Li3LaP2 [P-3m1] by PBEsol → cell volume per atom 17 Å³ per atom